DFT results

Si(100)-(2×1), with one Br on each dimer atom, one impact of a neutral 15 eV Ar atom, incident along the normal, aimed at a point 0.1 Å from the middle of the widest gap between the top atoms, on a line that passes 1.90 Å from Si 1.2 Å below the top and 0.15 Å from Si 2.5 Å below the top, slab at 0 K, depths below the host's highest atom, negative above it; r2SCAN molecular dynamics (remark: the total energy wasn't well conserved; one trajectory, not a mean); Ek(projectile) at t = 1.3 fs: 15.04 eV; Ek(projectile) at t = 8.9 fs: 15.01 eV; Ek(projectile) at t = 16.6 fs: 14.71 eV; Ek(projectile) at t = 24.4 fs: 13.84 eV; Ek(projectile) at t = 32.5 fs: 12.77 eV; Ek(projectile) at t = 40.8 fs: 12.64 eV
bare W(100) surface, one impact of a neutral 15 eV He atom, incidence along the surface normal, impact parameters of 1.65 Å and 1.80 Å with respect to two first-layer W atoms, surface temperature 0 K, depth counted downward from the top host atom; r2SCAN molecular dynamics (remark: one trajectory, not a mean); Ek(projectile) at t = 16.2 fs: 0.65 eV; Ek(projectile) at t = 18.8 fs: 6.28 eV; Ek(projectile) at t = 25.7 fs: 11.19 eV; Ek(projectile) at t = 28.4 fs: 12.52 eV; Ek(projectile) at t = 31.1 fs: 13.01 eV; Ek(projectile) at t = 36.2 fs: 13.25 eV
bare Pt(111) surface, one impact of a neutral 14.3 eV Xe atom, incidence angle 45° from the surface normal, impact parameters 1.71 and 0.47 Å to two top-layer Pt atoms, slab at 0 K, depth measured from the topmost host atom, positive inward; r2SCAN molecular dynamics (remark: one trajectory, not a mean); Ek(projectile) at t = 245.1 fs: 7.76 eV
fluorinated (-111) facet of m-HfO2 carrying 18.3 F per nm², one impact of a neutral 15 eV Ar atom, incident along the normal, aimed at a point 0.1 Å from the highest Hf atom, on a line that passes 0.54 Å from F 1.8 Å above the top and 0.10 Å from Hf at the top, slab at 0 K, depths below the host's highest atom, negative above it; r2SCAN molecular dynamics (remark: the total energy wasn't well conserved; one trajectory, not a mean); Ek(projectile) at t = 64.2 fs: 1.50 eV; Ek(projectile) at t = 92.9 fs: 1.12 eV; Ek(projectile) at t = 119.9 fs: 1.40 eV; Ek(projectile) at t = 140.9 fs: 1.89 eV; Ek(projectile) at t = 182.9 fs: 2.04 eV; Ek(projectile) at t = 203.9 fs: 2.04 eV
(0001) surface of graphite, one impact of a neutral 5 eV Ar atom, incidence angle 45° from the surface normal, impact parameters 1.90 and 1.47 Å to two top-layer C atoms, slab at 0 K, depth measured from the topmost host atom, positive inward; r2SCAN molecular dynamics (remark: the total energy wasn't well conserved; one trajectory, not a mean); Ek(projectile) at t = 1.3 fs: 5.03 eV; Ek(projectile) at t = 15.6 fs: 4.91 eV; Ek(projectile) at t = 28.6 fs: 4.37 eV; Ek(projectile) at t = 44.2 fs: 3.09 eV; Ek(projectile) at t = 49.4 fs: 2.73 eV; Ek(projectile) at t = 62.4 fs: 2.32 eV